Calculations on an O atom (bonded to 4 In; 3.11 Å from the defect) at an O vacancy (charge 0; the missing O was bonded to 2 In and 1 Zn; nearest metals In at 1.4 Å, In at 2.1 Å, Zn at 2.2 Å, In at 3.2 Å and Zn at 3.3 Å) in amorphous In-Ga-Zn oxide (In:Ga:Zn = 5:1:3) with LAK on r²SCAN geometries (remark: such values missed their lab check; a learned potential made the glass) yield a ¹⁷O quadrupolar coupling constant C_Q of 2.42 MHz.

Calculations on O adsorbed on the Ir(111) surface with 1.9 preadsorbed EtCp ligands per nm² (cell cross-section 1.61 nm^2) with rev-vdW-DF2 (remark: this method missed its lab check on clean surfaces) yield a reaction energy of formation from gaseous H2O and gaseous H2 of 0.42 eV.

With r²SCAN+rVV10//rev-vdW-DF2, we obtain for the elementary step CH3NH2* + * → CH3* + NH2* on Cu(111) (remark: the same calculation in rev-vdW-DF2 missed its lab check) a reaction barrier measured from the adsorbed reactant of 2.30 eV and an apparent activation barrier, referenced to the gas-phase reactant of 1.30 eV.

With DD-r²SCAN, we obtain for a nitrogen substitutional on oxygen adjacent to an aluminum substitutional on zinc (NO–AlZn) in InGaZnO4 (P2/m, No. 10) (cation-ordered structure, lowest-energy configuration for each charge state) (remark: not checked against measurements) a relaxation volume in charge state +1 with the Fermi level at the valence band maximum of -0.3 Å^3 and a relaxation volume for q = +1, EF at the CBM of 3.3 Å^3.

Calculations on polar orthorhombic (Pca21) ZrO2 with Ti on 6.25% of the cation sites (lattice-matched to the polar phase's (111) plane under -1% biaxial strain, own minimum-energy orientation, cation disorder from a single Zr30Ti2O64 SQS) with r²SCAN+rVV10 yield an effective CN of Ti of 6.0, a mean bond length of titanium atoms of 2.018 Å, an effective CN of Zr of 6.8, a mean bond length of zirconium atoms of 2.137 Å, an effective CN of O of 3.4 and a mean bond length of oxygen atoms of 2.126 Å.

With harmonic transition-state theory on optB88-vdW//rev-vdW-DF2, we obtain for scission of surface-bound CH3NH2 into surface-bound CH3 and NH2 on the N/Ti termination of TiN(100) (remark: the same calculation in rev-vdW-DF2 missed its lab check on barriers) a log₁₀ of the forward rate constant kf (s⁻¹) at 200 °C of -5.8, a log₁₀ of the forward rate constant kf (s⁻¹) at 300 °C of -2.4, a log₁₀ of the forward rate constant kf (s⁻¹) at 400 °C of 0.0, a common logarithm of the rate constant of the back reaction in s⁻¹ per site, at 300 °C and unit coverages of -4.1 and a common logarithm of the reaction probability per molecule striking the surface from the gas at 300 °C of -10.2.

Calculations on gaseous SiF(NH2)⁻ (doublet, anion of: amidofluorosilicon) with ωB97X-D3(BJ) (remark: the ion is at best metastable) yield a zero-point energy of 0.724 eV, a lowest harmonic vibrational frequency of 145 cm-1 and a highest vibrational frequency in the harmonic approximation of 3578 cm-1.

With DD-RSH-CAM, we obtain for a germanium substitutional on cadmium (GeCd) in zinc-blende CdS a minimum Ge–S interatomic distance in charge state +2 of 2.26 Å and an off-centre displacement of the Ge atom at charge +2 of 0.01 Å.

With rev-vdW-DF2//r²SCAN+rVV10, we obtain for the reaction [C2H3O2]* + WF6 → F* + [C2H3O2]WF5 at a full inhibitor layer of acetic acid (bound by AcOH + NH2* → C2H3O2* + NH3; 4.3 per nm²) on NH2/NH-terminated amorphous Si3N4 (4.3 NH2/nm², 4.3 NH/nm²) (simulation cell cross-section 1.16 nm²) (remark: not checked against measurements; its edge-sharing tetrahedra may be unusually reactive; one patch of a glass that a learned potential made; the by-product is still bonded; the slab has a lower form) a ΔE (separated reactants → intermediate with by-product still attached) of 0.91 eV.

With harmonic transition-state theory on r²SCAN+rVV10//rev-vdW-DF2, we obtain for the cleavage of adsorbed SiHF2 into adsorbed SiHF and one F adatom on the Si-terminated (021) face of TiSi2 in the C49 structure (lattice constants ordered a < c < b) (remark: the same calculation in rev-vdW-DF2 missed its lab check on barriers) a log₁₀ of the forward rate constant kf (s⁻¹) at 200 °C of 3.7, a log₁₀ of the forward rate constant kf (s⁻¹) at 300 °C of 5.3, a log₁₀ of the forward rate constant kf (s⁻¹) at 400 °C of 6.4 and a common logarithm of the rate constant of the back reaction in s⁻¹ per site, at 300 °C and unit coverages of 5.7.

Calculations on the gas-phase dissociative electron attachment e⁻ + SeCl(SMe) → SeCl + SMe⁻ with B2GP-PLYP-D3(BJ)//ωB97X-D3(BJ) (remark: not checked against measurements) yield a minimum energy thermochemically required for the reaction at 0 K of 0.68 eV.

With transition-state theory on optB88-vdW//r²SCAN+rVV10, we obtain for GeH4 adsorbed on Si(100)-(2×1), with one H on each dimer atom (1.18 nm² cell) (remark: not checked against measurements) a log10 of the rate constant for non-dissociative desorption in s⁻¹ at 150 °C of 12.2, a log10 of the rate constant for non-dissociative desorption in s⁻¹ at 250 °C of 12.6, a log10 of the rate constant for non-dissociative desorption in s⁻¹ at 350 °C of 12.8 and a log10 of the rate constant for non-dissociative desorption in s⁻¹ at 450 °C of 13.0.

With PBE0-D3(BJ)/SMD//B3LYP-D4 with no outer waters, we obtain for the aqueous conversion of [In(N2H5)(OH)(H2O)4]³⁺ (octahedral, singlet, ligand bound by 1 amine N, protonated at amine N) to [In(N2H4)(H2O)5]³⁺ (octahedral, singlet, ligand bound by 1 amine N) (balanced by liquid water; ligand, in any protonation state: hydrazine) (remark: not checked against measurements) a ΔG⦵ at 25 °C of -8.8 kJ/mol.

Calculations on Si-Si bond oxidation by peracetic acid in water (Si cluster model SiHF2-SiH3) (explicit solvation by 3 extra waters, 1 molar etchant, oxidation in more than one elementary step) with ωB97M-V/SMD//B3LYP-D4 (remark: this method missed its lab check; the change with temperature is unreliable) yield a ΔG‡(80 °C, largest rise from reactants or any earlier minimum) of 67.1 kJ/mol and a log10 of the pseudo-first-order Eyring rate constant per bond in s⁻¹ at 80 °C and 1 mol/L etchant of 2.9.

Calculations on an In atom (bonded to 5 O; 2.15 Å from the defect) at an O vacancy (charge +2; the missing O was bonded to 2 In, 1 Ga and 1 Zn; nearest metals In at 2.1 Å, Zn at 2.4 Å, Ga at 2.4 Å, In at 2.7 Å and In at 3.5 Å) in amorphous In-Ga-Zn-O (In:Ga:Zn = 2:1:1) with LAK on r²SCAN geometries (remark: such values missed their lab check, which had only other elements; a learned potential made the glass; the structure isn't a minimum in HSE06) yield an indium-115 quadrupolar coupling C_Q of 132 MHz.

With B2GP-PLYP-D3(BJ)//ωB97X-D3(BJ), we obtain for the gas-phase dissociative ionization e⁻ + CClBr2I → CBr2I⁺ + Cl + 2 e⁻ (remark: this method's mean absolute error is over its lab check's limit) a minimum energy thermochemically required for the reaction at 0 K of 10.41 eV.

With DLPNO-CCSD(T)/CBS//B3LYP-D4 plus ωB97M-V/SMD solvation with no outer waters, we obtain for the aqueous equilibrium [B(OH)3] + C2H4O2 ⇌ [B(C2H3O2)(OH)2] + H2O (ligand, in any protonation state: acetate) (remark: not checked against measurements, and ωB97M-V/SMD's mean absolute error on binding constants is 8.1 log units) a decadic logarithm of Keq at 25 °C of -4.9.

Calculations on Al (Fm-3m) (in uniaxial strain normal to (100), lateral lattice held) with r2SCAN meta-GGA yield a small-strain constrained modulus of 144 GPa.

With r²SCAN+rVV10, we obtain for the (010) surface of β-Ga2O3, hydroxylated with 5.8 terminal and 5.8 bridging OH groups per nm², following adsorption of 2.9 HCl per nm² (1.37 nm^2 surface supercell) a N_broken (back bonds, per cell) of 0.0.

Calculations on a free-standing (001) film of 6 cation layers cut from tetragonal (P42/nmc) Hf0.5Zr0.5O2 (indexed on a 3.6 × 3.6 × 5.2 Å cell, Hf and Zr in alternate planes, with 1 H2O taken up on each face per 26 Å² cell) with LDA on r²SCAN+rVV10 geometries (remark: the same calculation in r2SCAN+rVV10 missed its lab check; the film left that phase as it relaxed, and what it became depends on the search) yield a total-energy change on adsorption per H2O added to the pristine slab (negative if stabilizing) of -2.481 eV.

With scalar-relativistic r²SCAN, we obtain for the Tc + In system (two neutral atoms in free space) (lowest unrestricted SCF solution located) a total spin squared ⟨S²⟩ at an interatomic distance of 0.35 Å of 6.02, a total spin squared ⟨S²⟩ at an interatomic distance of 0.4 Å of 6.02, a total spin squared ⟨S²⟩ at an interatomic distance of 0.45 Å of 6.03, a total spin squared ⟨S²⟩ at an interatomic distance of 0.5 Å of 12.03, a total spin squared ⟨S²⟩ at an interatomic distance of 0.6 Å of 0.00 and a total spin squared ⟨S²⟩ at an interatomic distance of 0.7 Å of 0.00.

Calculations on polar orthorhombic (space group No. 29) ZrO2 co-substituted with Gd (12.5% of cation sites) and Ti (6.25% of cation sites) plus compensating O-site vacancies (3.12% of O sites) (zero stress, single Zr26Gd4Ti2O62 SQS, single domain, axis 1 ∥ long axis, axis 3 ∥ P (fluorite reference)) with DFT-LDA (remark: not checked against measurements; the polar phase is strongly distorted) yield an elastic modulus C11 of 350 GPa, an elastic modulus C22 of 386 GPa, an elastic modulus C33 of 373 GPa, an elastic modulus C23 of 135 GPa, an elastic modulus C13 of 118 GPa and an elastic modulus C12 of 149 GPa.

Calculations on the reaction O-H* + RuCp2 → O-Ru(C5H5)* + CpH (RuCp2 = bis(cyclopentadienyl)ruthenium) at a full inhibitor layer of bis(dimethylamino)dimethylsilane (bound by SiMe2(NMe2)2 + H* → SiC4H12N* + C2H7N; 2.1 per nm²), less one molecule per cell, on OH-terminated amorphous SiO2 (4.1 OH nm⁻²) (1.45 nm² supercell, gas pressure 10 Pa) with transition-state theory on ωB97M-V//r²SCAN+rVV10 (remark: not checked against measurements; one patch of a glass that a learned potential made; the reference layer relaxed to a lower form; the slab has a lower form; with estimated vibrations) yield an Ea(from adsorbed state, 250 °C) in the Arrhenius rate law of 2.52 eV, a log10 of the rate constant from the adsorbed state in s⁻¹ at 250 °C of -12.7, a common logarithm of the rate coefficient for the reverse process (per second) at 250 °C of 4.4, an activation energy from the local Arrhenius slope for gaseous product desorption at 250 °C of 1.06 eV, a lg(k_des/s⁻¹) for gaseous product desorption, T = 250 °C of 7.8 and a log10 of the reaction probability per surface collision at 250 °C of -22.3.

Calculations on SiCl3N(C(CH3)(NCH(CH3)2))(CH(CH3)2)* → SiCl2N(C(CH3)(NCH(CH3)2))(CH(CH3)2)* + Cl* on the Co/Si-terminated CoSi(100) surface with r²SCAN+rVV10//rev-vdW-DF2 (remark: the same calculation in rev-vdW-DF2 missed its lab check; a lower, chelated state may have been missed; the slab's lower magnetic state isn't used) yield a reaction barrier measured from the adsorbed reactant of 0.59 eV.

Calculations on a free-standing (110) film of 6 cation layers cut from tetragonal (P42/nmc) HfO2 (indexed on a 3.6 × 3.6 × 5.2 Å cell, with 1 HF taken up on each face per 26 Å² cell) with r²SCAN+rVV10 (remark: not checked against measurements; it may have no barrier to the lower form; only metastable) yield a mean QTAIM charge of the cations in cation plane 1 from the surface (top and bottom averaged) of 2.66 e, a mean QTAIM charge of the cations in cation plane 2 from the surface (top and bottom averaged) of 2.67 e and a mean QTAIM charge of the cations in cation plane 3 from the surface (top and bottom averaged) of 2.67 e.

With ωB97M-V//ωB97X-D3(BJ), we obtain for dissociative ionization of gaseous NiCl2(AsH3) to NiCl2⁺ + AsH3 + 2e⁻ by electron impact (remark: not checked against measurements; a ground state's spin is unsure; spin-contaminated) a minimum energy thermochemically required for the reaction at 0 K of 12.00 eV.

Calculations on an In atom (neighbours O at 2.07, 2.09, 2.18 and 2.26 Å; H at 2.33 Å; nearest metal Zn at 2.84 Å; 1.97 Å from the defect) at an O vacancy holding one H (charge 0; as H on metal; the missing O was bonded to 2 In and 1 Zn; nearest metals In at 2.0 Å, In at 2.0 Å, Zn at 3.0 Å, Zn at 3.3 Å and In at 3.7 Å) in indium zinc oxide (amorphous, 2 In per 1 Zn) with HSE06 on r²SCAN geometries (remark: a learned potential made the glass; it may ionize in a larger cell; this form is never the stable one in HSE06) yield a s-like net spin within the atom's PAW radius of 0.013 electrons, a p-orbital spin population in the atom's PAW sphere of 0.012 electrons and a local d spin magnetization in the PAW sphere of 0.005 electrons.

With HSE06 ΔSCF on r²SCAN geometries, we obtain for an oxygen substitutional on fluorine adjacent to an oxygen substitutional on fluorine (OF–OF) in fluorite CaF2 (charge 0, atom: Ca with 2 O at 2.25 to 2.26 Å and 6 F at 2.30 to 2.38 Å, 2.3 Å from the defect) (remark: such values missed their lab check, which had only other elements) a Ca 2p binding energy shift with respect to the pristine bulk of -0.97 eV.

With r²SCAN+rVV10, we obtain for the reaction Zr-O + H2O → Zr-OH + H-O of one molecule with one Zr-O bond in ZrO2 (amorphous) (local geometry of one site selected for a low transition state: Zr–O 1.99 Å, Zr–O–Zr 119°, 6 O nearest neighbours at the attacked Zr, 2 Zr at the leaving O) (remark: this method missed its lab check on reaction energies; a learned potential made the glass; other bonds change too; the search is unsure in glasses with a metal; the attacked bond doesn't fully break) an energy change on reaction, starting from the free gas and the gas-free glass (negative when favoured) of -0.62 eV.

Calculations on the reaction [CH2O]* + HfI4 → I* + [CH2O]HfI3* at a full inhibitor layer of trimethoxy(propyl)silane (bound by Si(nPr)(OMe)3 → SiC5H13O2* + CH2O* + ½ H2; 2.0 per nm²) on bare W(110) (1.48 nm² cell) with optB88-vdW//r²SCAN+rVV10 (remark: not checked against measurements) yield a reaction energy with the products still adsorbed, referenced to the separated reactants of -1.37 eV.

With DD-PBE0, we obtain for diffusion of the O vacancy along the (01-12) twin boundary in corundum Al2O3 (q = 0) (remark: not checked against measurements; not relaxed in its magnetic state) a defect formation energy at the boundary minus that of the same defect in bulk Al2O3 of -0.13 eV.

With optB88-vdW//rev-vdW-DF2, we obtain for NbCl_ads + H_ads -> Nb_ads + HCl_ads on NbSi2(10-12) (Si-terminated) (remark: the same calculation in rev-vdW-DF2 missed its lab check) a transition-state energy relative to the separately adsorbed reactants of 2.84 eV.